PdCu5Ag3 in Imm2 | PBEsol | N(E) within ~0.4 eV of E_F 0.288 states/eV per atom | excess enthalpy over a mechanical mixture of I4/mmm PdCu8 and I4/mmm PdAg8 72.03 meV atom⁻¹
InZr5N4 in C2/m | BEEF-vdW | N(E) within ~0.4 eV of E_F 0.595 states/eV per atom